Formula & Space group & System & Method & V/N [A^3/atom] \\
\hline
Zr$_{4}$NO & I4$_{1}$md, tetragonal & -2% uniaxial strain along [001] & PBEsol & 15 \\
HfZr3Ni2Ge2Si2 & Cm & -1.5% biaxial strain in the (010) plane & r2SCAN & 16 \\